Calculated properties

- clean nickel (111) surface, ordered monolayer of the thiol C11H22S (R-SH → RS* + ½ H2, R = undec-10-enyl), coverage 5.5 molecules nm⁻², 2 per surface cell: optB88-vdW on rev-vdW-DF2 geometries (remark: not checked against measurements; uncertain by about 0.2 μB) coating-induced spin moment change of the ferromagnetic slab -0.3 μB per molecule
- excess fluorine atom in a-Ru$_{80}$P$_{20}$, one simulation cell, preferred (lowest-energy) site, with Ru at 2.13, 2.17, 2.20, 2.48, 2.71 Å: DFT-r2SCAN (remark: a learned potential made the glass) wavenumber of the lowest of three localised fluorine modes in a rigid host 218 1/cm, median of the three fluorine vibration frequencies in the frozen-host approximation 294 1/cm, fluorine vibrational wavenumber in the fixed host (highest of three modes) 351 1/cm
- Be substituting for W in amorphous Ni$_{55}$W$_{45}$, site average: DFT-r2SCAN (remark: not checked against measurements; a learned potential made the glass; only 1 site gave a value) E$_{sub}$ (vs. bulk Be and bulk W) 0.19 eV
- TiSi$_2$ (Cmcm, #63), Zn substituting for Ti: PBEsol on r2SCAN geometries (remark: not checked against measurements) defect formation energy of dissolved Zn, chemical potentials fixed by bulk Zn and bulk Ti 4.16 eV
- bare monoclinic HfO2(001), surface Hf atom (bonded to 4 O, and to Cl of the adsorbate; 0.8 Å below the adsorbate-free surface's top heavy atom) beside intact adsorbed AlMe2Cl, coverage 0.95 per nm²: r2SCAN on r2SCAN+rVV10 geometries (remark: the surface is metastable, as it has a lower form; a bond of the surface opens) Bader atomic charge q(Hf) in the electronic ground state 2.51 e, Hf Bader charge (core-hole state, incl. hole charge) 2.63 e
- SiI$_2$* dissociation to SiI* + I* over Si-precovered, Si-terminated TaSi$_2$(10-12) (15.7 adatoms/nm²), in-plane cell area 1.53 nm²: r2SCAN+rVV10//rev-vdW-DF2 (remark: the same calculation in rev-vdW-DF2 missed its lab check on clean surfaces' barriers; the barrier may be too high, as the path starts above the reactants' lowest state; counts from the reactant's rearranged layer; the top may be too high, as its layer is in a higher form than the reactant's; the layer is metastable) transition-state energy relative to the gas-phase reactant -2.37 eV
- w-AlN, Be substituting for Al complexed with Zr substituting for Al, charge 0, atom: Zr with 5 N at 2.01 to 2.75 Å, part of the defect: DFT-r2SCAN ground-state q$_{Bader}$(Zr) 2.27 e
- amorphous indium zinc oxide with an atomic In:Zn ratio of 5:1, Zn atom (bonded to 4 O; 3.61 Å from the defect) at interstitial H (charge -1; as H on metal; nearest metals In at 1.9 Å, In at 1.9 Å, In at 3.2 Å, In at 3.2 Å and In at 3.5 Å): HSE06 on r2SCAN geometries (remark: such values missed their lab check; a learned potential made the glass; usually not the lowest form at this charge; includes a lasting rearrangement of the glass; the sign means little, as η is near 1) ⁶⁷Zn C_Q -17.4 MHz
- Al(CH$_3$)$_2$Cl adsorbed on the Al-terminated Al$_3$Ti(110) surface pre-covered by 6.4 I nm⁻², in-plane cell area 1.4 nm²: optB88-vdW//rev-vdW-DF2 (remark: the same calculation in rev-vdW-DF2 missed its lab check on clean surfaces; the surface itself rearranges; the layer rearranges into a lower form than its reference; an adsorbed state may be short-lived; an adsorbate has partly split; it binds differently on the clean surface) shift in adsorption energy vs. the clean surface (positive if weaker) 0.46 eV
- a-SrTiO$_3$, reaction Sr-O + HF → Sr-F + H-O of one molecule with one Sr-O bond, one Sr–O bond (2.55 Å, chosen for a low saddle-point energy), Sr under attack 6-fold coordinated by O, leaving O shared by 1 Ti and 3 Sr at 93°, 100° and 143° to the bond: rev-vdW-DF2 on r2SCAN+rVV10 geometries (remark: the same calculation in r2SCAN+rVV10 missed its lab check on reaction energies; a learned potential made the glass; other bonds change too; the search is unsure in glasses with a metal; the molecule falls apart with no barrier; the attacked bond doesn't fully break) Δ$_r$E relative to the infinitely separated molecule and glass, negative if exoergic -1.52 eV
- HfO$_2$:Be (Pca2₁, 3.12% cation-site substitution, 1.56% of O sites vacant for charge balance), (001) film, in-plane biaxial strain -2%, a single quasi-random Hf$_{31}$BeO$_{63}$ configuration, best (lowest) unconstrained path found for reversing P in 32 f.u.: r2SCAN+rVV10 (remark: not checked against measurements; the path passes a structure below both polar states) energy barrier for polarization reversal 39.6 meV per formula unit
- monoclinic Ga$_2$O$_3$, Zr substituting for Ga complexed with an O-site vacancy, on an Ga site with 6 O neighbours (mean 2.00 Å) and an O site with 4 Ga neighbours (mean 2.01 Å), total moment 1 μB at q = +2 and 0 μB at q = +1, metastable geometry at q = +2 and +1: DFT-r2SCAN (remark: one charge is never the lowest (negative U); the pair isn't bound at some charges; the host also self-traps holes; such barriers missed their lab check, and real ones can be far lower) E$_b$,p (classical, CC diagram, q = +1 before capture) 0.03 eV, Marcus barrier for hole capture in charge state +1 0.03 eV
- oxidation of the Si–Ge bond in SiGe (modeled by the cluster Si(OH)$_3$-GeH$_3$) by H$_2$O$_2$ combined with NH$_3$ in aqueous solution, microsolvated by 3 additional waters, 1 M etchant with its components preassociated, oxidation via a stepwise route: ωB97M-V/C-PCM//B3LYP-D4 (remark: this method missed its lab check; ωB97M-V's barriers for Ge and SiGe are far above those from measured etch rates) ΔG‡ at 25 °C (maximum rise in G from the reactants or any prior minimum) 57.6 kJ/mol, decadic logarithm of the Eyring–Polanyi rate per bond in s⁻¹ at 25 °C with the pre-formed etchant complex at 1 mol dm⁻³ 2.7
- MoH2Cp2 adsorbed on Mo/Si-terminated tetragonal MoSi2(110): optB88-vdW//rev-vdW-DF2 (remark: the same calculation in rev-vdW-DF2 missed its lab check on binding energies) harmonic free energy of adsorption at 10 Pa and 200 °C -1.56 eV, harmonic free energy of adsorption at 10 Pa and 300 °C -1.29 eV, harmonic free energy of adsorption at 10 Pa and 400 °C -1.02 eV
- Al(N(CH$_3$)$_2$)(acac)* → Al(N(CH$_3$)$_2$)* + acac* on Al/Ru-terminated RuAl(110), acac: acetylacetonate: RPBE//rev-vdW-DF2 (remark: this method puts whole depositions too far uphill) energy change of the surface reaction, each species adsorbed on its own 0.95 eV
- one S atom on free-standing monolayer 1H-WS2 with two S vacancies, one in each face and as close as they can be: rev-vdW-DF2 on r2SCAN+rVV10 geometries (remark: r2SCAN+rVV10 missed the one such barrier measured; bonds of the sheet break open; only between two bound sites, not for getting free; assumes that the spin changes freely; leaving the opening costs more; changing places with one of the sheet's atoms may be far easier; partly strain, at r2SCAN+rVV10's lattice constant) activation barrier for migration from the landing site through the 2D layer 3.48 eV
- interstitial O near the interface of amorphous Al2O3 on amorphous In3GaZn2O8, 2.7 Å into the amorphous In3GaZn2O8 from interface 1, bonded to 1 In + 1 O + 1 Zn at charge +1, bonded to 2 Ga + 1 In at charge -2: DFT-HSE06 (remark: one site in one model; one charge is only metastable; the glass itself may hold the carrier; the defect moves or rebonds away from this site; not converged with the cell's size; this method missed its lab check; includes rebonding) mass-weighted displacement ΔQ between charge states 0 and -1 22.6 amu^½ Å
- atomic H adsorbed on Ru(0001) precovered with 1.9 Me-amd per nm², 1.59 nm² cell, Me-amd: N,N'-dimethylacetamidinate: RPBE//rev-vdW-DF2 (remark: the same calculation in rev-vdW-DF2 missed its lab check on clean surfaces) ΔE$_f$ (vs. H$_2$(g)) -0.60 eV
- N on O's site near the interface of amorphous Al2O3 on amorphous InGaZnO4, 2.6 Å into the amorphous Al2O3 from interface 2, at a site bonded to 2 Al: DFT-HSE06 (remark: one site in one model; its depth differs with its charge; this method missed its lab check) A$_{iso}$(14N) of the atom with the highest spin population, q = +3 34.1 MHz
- Nb-doped β-Ga$_2$O$_3$ (C2/m, 1.67% of Ga sites substituted, 6.3×10²⁰ cm⁻³), neutral dopant in a periodic supercell, site coordinated by 6 O, undoped r2SCAN lattice parameters, C$_s$ site symmetry, without SOC: LAK on r2SCAN geometries (remark: not checked against measurements; dopant states pin the Fermi level, so the carrier count is an estimate) computed mean energy of the majority-spin Nb d level in the gap above the valence band edge 2.86 eV, computed minimum energy of the spin-majority Nb d level in the band gap, measured from the valence band maximum 2.86 eV, computed top of the spin-majority Nb d states within the gap relative to the valence band maximum 2.87 eV, filling fraction of the majority-spin Nb d state in the bandgap 100 %, fraction on Nb of the majority-spin Nb d level in the gap 80 %
- anatase TiO$_2$ (I4$_1$/amd, #141), Co substituting for Ti, charge +1, spin 1, about Cs symmetry, nucleus: Ti with 6 O at 1.93 to 1.97 Å, 3.72 Å from the atom with the most spin: PBEsol on HSE06 geometries (remark: hardly checked against measurements for such a metal; a lower, rearranged state exists; another electronic state than HSE06's) ⁴⁷Ti Fermi contact term a$_{iso}$ -0.84 MHz, ⁴⁷Ti anisotropic hyperfine coupling b (A∥ = a + 2b) -0.30 MHz
- α-Al$_2$O$_3$ (R-3c, #167), Tc substituting for Al, charge -1, spin 1/2, about C3 symmetry, nucleus: Al with 6 O at 1.81 to 1.99 Å, 3.52 Å from the atom with the most spin, mean of 3 alike: DFT-HSE06 (remark: the isotropic part lacks core polarization) smallest-magnitude principal value of the ²⁷Al hyperfine tensor -0.83 MHz, intermediate-magnitude principal value of the ²⁷Al hyperfine tensor -1.91 MHz, largest-magnitude principal value of the ²⁷Al hyperfine tensor -2.10 MHz
- fluorinated wurtzite ZnO(10-10), with 11.9 F per nm², O atom (bonded to C, and to Zn of the surface; accepting an H bond from O) of intact adsorbed acetylacetone (enol), coverage 0.75 per nm²: r2SCAN+rVV10 (remark: the surface is metastable, as it has a lower form; at best metastable, as a reacted form is lower; a bond of the surface opens) oxygen–carbon bond length 1.29 Å, oxygen–zinc bond distance to the surface 2.00 Å, hydrogen-bond distance to the H of the donor O–H group 1.60 Å, z coordinate relative to the highest non-hydrogen atom of the slab without adsorbate 1.2 Å
- amorphous Si$_2$N$_2$O surface with 1.7 NH$_2$/nm², 3.4 OH/nm² and 3.4 NH/nm², etch step (*N)(*O)2SiF + HF(g) → (*N)(*O)SiF2 + *OH (HF breaking the Si-O back bond), Si with F at 1.59 Å, O at 1.62 and 1.62 Å and N at 1.70 Å in the initial state, 1.62 Å bond ruptured, 1.18 nm² per cell: r2SCAN+rVV10 (remark: its edge-sharing tetrahedra may be unusually reactive; one patch of a glass that a learned potential made; one site of one small amorphous model; the surface is metastable, as it has a lower form) ZPE(product) − ZPE(separated reactants) 0.10 eV
- a-Nb$_2$O$_5$, reaction Nb-O + HF → Nb-F + H-O of one molecule with one Nb-O bond, before the molecule approaches the Nb of one NbO6 unit, at a typical 1.9 Å bond whose leaving O is shared by 3 Nb at 106° and 131° to it: r2SCAN+rVV10 (remark: a learned potential made the glass) net charge on the attacked Nb by Bader partitioning 2.82 e, partial charge (Bader) on the leaving O -1.20 e
- gaseous IrClBr3, name: tribromochloroiridium: binary-encounter-Bethe (BEB) theory on G0W0 levels//ωB97X-D3(BJ) (remark: not checked against measurements; a ground state's spin is unsure) total electron-impact ionization cross section at 10 eV 0.130 Å², total electron-impact ionization cross section at 12 eV 1.25 Å², total electron-impact ionization cross section at 15 eV 4.64 Å², total electron-impact ionization cross section at 20 eV 10.3 Å², total electron-impact ionization cross section at 30 eV 17.0 Å², total electron-impact ionization cross section at 50 eV 21.7 Å²
- lone tin adatom on otherwise adsorbate-free β-Si$_3$N$_4$(0001): DFT-PBEsol (remark: the same calculation in r2SCAN+rVV10 missed its lab check on barriers; the surface is metastable, as it has a lower form) lowest-barrier direction's hop activation energy 0.853 eV
- atomic O adsorbed on Ru/Si-terminated CsCl-type RuSi(110) precovered with 14.4 Si per nm², in-plane cell area 0.97 nm²: rev-vdW-DF2 (remark: this method missed its lab check on clean surfaces) energy of formation from H$_2$O(g) and H$_2$(g) -1.47 eV, shift in adsorption energy vs. the clean surface (positive if weaker) -1.24 eV
- rhombohedral BaTiO$_3$, Ag in an interstitial position, dopant-favourable growth limit, μ_Ag − μ_Ag(elemental) = 0 eV: r2SCAN with HSE06 band edges (remark: a lower state may be missing; not checked against measurements) E$_f$(q = +3, E$_F$ = E$_{VBM}$) -0.15 eV, E$_f$(q = +2, E$_F$ = E$_{VBM}$) 1.43 eV, E$_f$(q = +1, E$_F$ = E$_{VBM}$) 3.48 eV, defect formation energy at mid-gap 5.39 eV
- amorphous Hf$_{0.5}$Zr$_{0.5}$O$_2$/amorphous SiO$_2$ heterostructure, Si atom (bonded to 4 O at 1.59 to 1.71 Å; 2.1 Å from the defect's centre; 1.7 Å into the amorphous SiO2 from the interface) at an O vacancy (charge +2; 0.3 Å into the amorphous Hf0.5Zr0.5O2 from the interface) in a stack: HSE06 ΔSCF (remark: atoms' shifts narrowly missed their lab check; one small model of the interface; includes a wider rearrangement of the stack; atoms move off their sites; the frozen core made Si's shifts 12% too large in test molecules) core-level shift (CLS) of Si 2p from its mean binding energy inside the pristine (defect-free) amorphous SiO$_2$ 1.49 eV
- wurtzite GaN (P6$_3$mc, #186), Mn substituting for Ga complexed with a N-site vacancy, charge -1, spin 2, about C1 symmetry, nucleus: Mn with 3 N at 2.10 to 2.14 Å, part of the defect and with the most spin: DD-PBE0 on HSE06 geometries (remark: transition-metal guests' couplings missed their lab check; may be spin-contaminated; the orbital term is left out, and may be large) ⁵⁵Mn Fermi contact parameter -110 MHz, ⁵⁵Mn anisotropic hyperfine coupling b (A∥ = a + 2b) 11.5 MHz
- Si$_2$H$_6$* → 2 SiH$_3$* at the Si-terminated NiSi$_2$(111) surface covered beforehand by 1.7 PF$_3$ per square nanometre, in-plane cell area 1.15 nm²: harmonic transition-state theory on RPBE//rev-vdW-DF2 (remark: an adsorbed state may be short-lived; only an estimate, as no saddle converged) log₁₀(k_−1/s⁻¹), reverse step, per site with θ = 1 for each reacting adsorbate, T = 300 °C -6.4